First-principles data

Formula & Case & Theory & Remark & Result \\
\hline
fluorinated monoclinic HfO$_{2}$($\bar{1}$11) with a surface F density of 18.3 × 10¹⁴ cm⁻² & surface F atom (bonded to 2 Hf; 1.4 Å below the adsorbate-free surface's top heavy atom) beside intact adsorbed Ta(NMe2)5, surface coverage 0.76 nm⁻² & r²SCAN on r²SCAN+rVV10 geometries & the surface is metastable, as it has a lower form; a bond of the surface opens & ground-state Bader charge of F -0.73 e; Bader charge on F in the core-hole state, including the charge of the hole 0.01 e \\
bixbyite yttria & Si–F defect pair (Si$_\text{Y}$–F$_\text{O}$), charge 0, on the Y site with 6 O at 2.25 to 2.33 Å, atom: F with 3 Y at 2.25 to 2.38 Å and 2 O at 2.82 to 2.83 Å, part of the defect & r2SCAN & - & ground-state Bader charge of F -0.84 e \\
AlN(0001), with three F for every four top Al atoms & surface F atom (bonded to Al; 0.1 Å below the adsorbate-free surface's top heavy atom; one of 5 alike) beside intact adsorbed pyridine, coverage 1.00 per nm² & r²SCAN on r²SCAN+rVV10 geometries & the slab has an unscreened polarization field; a bond of the surface opens & ground-state Bader charge of F -0.85 e; Bader charge on F in the core-hole state, including the charge of the hole -0.01 e; peak-to-peak variation of the initial-state fluorine 1s shift among like atoms 0.49 eV \\